formula  symmetry  case  functional  remark  result
tetragonal intermetallic Mo3Re  P4/mmm  Ta on the Mo site (Ta_Mo) (next to 8 Mo), 8.33% Ta doping  r²SCAN  -  cell parameter a 4.450 angstrom; lattice parameter c 3.147 angstrom; mean dopant–neighbour distance over the 8 closest atoms 2.739 angstrom; relative change in mean atomic volume 0.765 %
Ti6Ni16Ge7  Fm-3m  -  AM05  -  DOS within ~0.4 eV of EF 0.713 states/eV per atom
cubic Si3Ge5  P-43m  -  PET-MAD-S 1.6 (machine-learned potential)  -  average volume per atom 21.8 Å³ per atom
BaSrHfTiO6  Pmmm  -  MACE-MPA-0 (machine-learned potential)  -  average volume per atom 13.6 Å³ per atom
monoclinic Al12P9SbAs2  Cm  -  r²SCAN  -  direction-averaged hole mass mh (harmonic mean) 0.349 m_0; energy of mixing ΔE_mix (reference states: Al4P3As and Al4P3Sb, both in space group R3m) -0.755 meV per atom
orthorhombic SnGeSi4  Imm2  -  WC  doubtful: it includes the strain energy of another functional's geometry  ΔHf 0.06 eV/atom
rhombohedral Ba2OS  R-3m  -  GGA-PBEsol  -  computed max. energy gap near EF 1.915 eV; computed energy separation between the highest filled and lowest empty states 1.915 eV
trigonal Pt4O4SeS3  P3m1  -  HSE06@PBE  -  computed smallest valence-to-conduction band gap at the same k-point 1.555 eV
monoclinic Ta3Nb3S4O4  Pm  -  GGA-PBE  -  average volume per atom 16.9 Å³ per atom
trigonal magnesium zinc selenide MgZnSe2  P3m1  -  PET-MAD-S 1.6 (machine-learned potential)  -  polycrystalline shear modulus in the Voigt-Reuss-Hill approximation 21.55 GPa; E_Hill 56.88 GPa; C11 83.06 GPa; C12 38.87 GPa; C13 33.31 GPa; C33 97.22 GPa
monoclinic cobalt nickel silicide Co4NiSi10  C2/m  neutral native Si interstitial (Si_i), 45-atom supercell  DFT-LDA  -  DOS within ~0.4 eV of EF 0.234 states/eV per atom
monoclinic hafnium zirconium nitride Hf5ZrN6  P2/m  neutral missing N atom (V_N) (site 4 of 4), 24-atom supercell  DFT-LDA  -  DOS within ~0.4 eV of EF 0.300 states/eV per atom
(10-10)-oriented trigonal hafnium zirconium nitride HfZr2N3 surface  P-3m1  11.1 Å thick  GGA-PBE  -  DOS within ~0.2 eV of EF 0.363 states/eV per atom
hexagonal zirconium titanium indium nitride ZrTiInN  P-6m2  neutral missing In atom (V_In) (next to 6 In and 6 Ti), 32-atom supercell  r2SCAN+D3(BJ)  -  DOS within ~0.4 eV of EF 0.512 states/eV per atom
(11-20)-oriented trigonal calcium cadmium arsenide CaCd2As2 surface  P-3m1  4.5 Å thick  PBE+D3  -  ionisation energy 4.73 eV
tetragonal CdZnC4N4S4  I-4  neutral N on the S site (N_S), 28-atom supercell  GGA-PBE  -  computed max. energy gap near EF 2.912 eV; computed energy separation between the highest filled and lowest empty states 0.556 eV